A Ga atom (with a share of the trapped electrons; neighbours O at 1.88, 1.93 and 1.96 Å; nearest metal Zn at 2.66 Å; 1.68 Å from the defect) at an O vacancy (charge 0; the missing O was bonded to 1 Ga and 2 Zn; nearest metals Zn at 1.5 Å, Ga at 1.7 Å, Zn at 1.9 Å, Zn at 3.2 Å and Zn at 3.5 Å) in amorphous InGaZnO4 cooled from the melt at 3 K/ps was studied in r²SCAN (remark: such values missed their lab check; a learned potential made the glass), where its ⁷¹Ga QCC (C_Q) equals -21.8 MHz and its EFG asymmetry parameter η equals 0.52.
Within LAK on r2SCAN geometries, a Ga atom (bonded to 5 O; 3.60 Å from the defect) at interstitial H (charge -1; as a hydroxyl; nearest metals Ga at 2.6 Å, In at 2.6 Å, In at 2.6 Å, In at 2.7 Å and In at 3.2 Å) in amorphous In-Ga oxide (In:Ga = 1:1) (remark: such values missed their lab check; a learned potential made the glass; it may ionize in a larger cell; metals trap two of the electrons, and in HSE06 such forms are almost never as stable as charge +1) is found to have a ⁷¹Ga QCC (C_Q) of -21.0 MHz.
A Ga atom (bonded to 5 O at 1.85 to 2.11 Å) in amorphous Ga2O3 (a-Ga2O3) (defect-free, quenched sample 1) was studied in r²SCAN (remark: such values missed their lab check; a learned potential made the glass), where its ⁷¹Ga QCC (C_Q) equals -21.0 MHz and its EFG asymmetry parameter η equals 0.59.
Within HSE06 on r2SCAN geometries, a Ga atom (with a share of the trapped electrons; neighbours O at 1.90, 1.91 and 1.96 Å; nearest metal Zn at 2.43 Å; 1.75 Å from the defect) at an O vacancy holding one H (charge -1; as H on metal; the missing O was bonded to 2 Ga and 1 Zn; nearest metals Zn at 1.2 Å, Ga at 1.8 Å, Ga at 2.2 Å, Zn at 3.1 Å and Zn at 3.6 Å) in amorphous phase of In-Ga-Zn-O with 1:3:2 cation stoichiometry (remark: such values missed their lab check; a learned potential made the glass; metals trap two of the electrons, and in HSE06 such forms are almost never as stable as charge +1; includes a lasting rearrangement of the glass) is found to have a ⁷¹Ga QCC (C_Q) of -31.2 MHz and an EFG asymmetry parameter η of 0.45.
A Ga atom (bonded to 4 O; 3.40 Å from the defect) at an O vacancy (charge +2; the missing O was bonded to 2 In and 1 Zn; nearest metals In at 2.5 Å, In at 2.5 Å, Zn at 2.6 Å, Ga at 2.7 Å and Ga at 3.4 Å) in amorphous phase of In-Ga-Zn-O with 2:1:1 cation stoichiometry was studied in HSE06 on r2SCAN geometries (remark: such values missed their lab check; a learned potential made the glass), where its ⁷¹Ga QCC (C_Q) equals 12.1 MHz.
Within r2SCAN with semicore states, a Ga atom (bonded to 5 O at 1.86 to 2.28 Å) in amorphous phase of In-Ga-Zn-O with 1:2:1 cation stoichiometry (defect-free, quenched sample 1) (remark: such values missed their lab check; a learned potential made the glass) is found to have a ⁷¹Ga QCC (C_Q) of -14.1 MHz.
Within HSE06 on r2SCAN geometries, a Ga atom (bonded to 4 O; 2.44 Å from the defect) at interstitial H (charge -1; as a hydroxyl; nearest metals Ga at 2.4 Å, Zn at 2.5 Å, Zn at 2.6 Å, Zn at 2.7 Å and Ga at 2.9 Å) in amorphous phase of In-Ga-Zn-O with 1:3:6 cation stoichiometry (remark: such values missed their lab check; a learned potential made the glass; metals trap two of the electrons, and in HSE06 such forms are almost never as stable as charge +1; includes a lasting rearrangement of the glass) is found to have a ⁷¹Ga QCC (C_Q) of 31.8 MHz.